Calculated properties

Q: What does WC give for Au$_2$YZn$_3$ [P6/mmm]?
A: The calculated band gap is 0.00 eV.

Task: estimate the PET-OMat-S (machine-learned potential) result for BeS$_2$Zn [P$\bar{4}$m2].
Answer: bulk modulus 80 GPa

Task: estimate the GGA-PBEsol result for AgLaMo$_2$O$_8$ [I$\bar{4}$] (pressurized to 15 GPa) (remark: without LO-TO splitting).
Answer: highest zone-center phonon 884 cm-1

Task: estimate the r²SCAN result for ordered Mg$_{0.5}$Hg$_{0.5}$Se [P$\bar{4}$m2].
Answer: highest zone-centre vibration of the computed cell 284.5 cm⁻¹ and energy of mixing from MgSe and HgSe in the F-43m structure 12.31 meV/atom

Q: What does Hartree-Fock give for Ba$_3$Bi$_4$Cu$_2$Mg$_2$ [P$\bar{3}$m1]?
A: The calculated smallest direct gap is 4.974 eV.

Q: What does HSE give for ordered Zn$_{0.2}$Cd$_{0.2}$Hg$_{0.6}$S$_{0.2}$Te$_{0.8}$ [Cm]?
A: The hole mass (harmonic mean over directions) is 0.117 m_e and the energy of mixing from Cd2Hg3STe4 and Zn2Hg3STe4 in the Cm structure is 1.736 meV/atom.

Q: What does mBEEF give for Ir2Cu2Pt [C2/m]?
A: The density of states within about 0.2 eV of the Fermi level is 0.664 states/eV per atom.

Task: estimate the r²SCAN result for MgCN2 [R-3m] (remark: doubtful: two programs disagree under PBEsol).
Answer: mean lattice thermal conductivity at 300 K with a single isotope of each element 28.27 W/(m K)

Q: What does GGA-PBEsol give for AgCu$_5$ [P4/mmm] (-0.75% strain applied along the [110] axis) (remark: doubtful: the k-mesh, or the interpolation on it, may be too coarse; without LO-TO splitting)?
A: The highest zone-center phonon is 250 cm-1.

Task: estimate the r²SCAN result for Br$_3$Fr$_2$I$_2$Li$_3$ [C2/m].
Answer: lattice constant a 16.43 Å, lattice constant b 4.657 Å, lattice constant c 10.38 Å, density 4.467 g/cm³, mean distance to the nearest neighbour 2.836 Å and β of the conventional cell 115.9 °

Task: estimate the HISS result for PRhF6 [R-3].
Answer: largest spin moment on one atom 1.771 μB

Q: What does HSE03 give for Ti3Al2 [R-3m]?
A: The magnetic moment is 0.31 μB/atom.

Q: What does HSE give for BeCuGaTe$_3$ [Cm]?
A: The calculated band gap is 1.19 eV.

Q: What does HISS give for AlGe$_2$Sb [I$\bar{4}$2d]?
A: The volume is 26.0 Å³/atom.

Task: estimate the HSE result for CdAgCu [I4mm].
Answer: formation energy -0.01 eV/atom

Q: What does PET-MAD-S 1.6 (machine-learned potential) give for GaKTe$_2$ [I4/mcm]?
A: The formation energy is -0.87 eV/atom.

Q: What does HSE give for CuPtZn$_2$ [Cmmm]?
A: The bulk modulus is 147 GPa.

Q: What does rVV10 give for O$_4$Sb$_2$Sr [C2/m]?
A: The hole mass (harmonic mean over directions) is 1.579 m_e, the shear modulus (Hill average) is 16.54 GPa, the Young's modulus (Hill average) is 41.34 GPa and the Poisson's ratio (Hill average) is 0.250.

Q: What does PET-OMAD-S (machine-learned potential) give for ordered ZnS$_{0.25}$Te$_{0.75}$ [R3m] (remark: without LO-TO splitting)?
A: The highest zone-center phonon is 300 cm-1.

Q: What does GGA-PBEsol give for LaFeF6 [Fm-3m] (+1.6% biaxial strain in the (110) plane)?
A: The lowest optical phonon at the zone centre (negative if imaginary) is 21.22 cm⁻¹.

Task: estimate the PET-OMat-S (machine-learned potential) result for FeMn4Ge3 [P4/mmm] (remark: without LO-TO splitting).
Answer: highest zone-center phonon 254 cm-1

Q: What does PET-OMAD-S (machine-learned potential) give for AuInZr [P6$_3$/mmc]?
A: The formation energy is -0.49 eV/atom.

Task: estimate the PET-OMat-S+D3(BJ) (machine-learned potential) result for SnGeO4 [Cmmm] (+3% biaxial strain in the (001) plane, other dimensions held).
Answer: energy relative to the unstrained cell 22.57 meV/atom and mean in-plane stress, positive in tension 9.933 GPa

Task: estimate the rev-vdW-DF2 result for At$_2$Cd [I$\bar{4}$2d].
Answer: volume 45.3 Å³/atom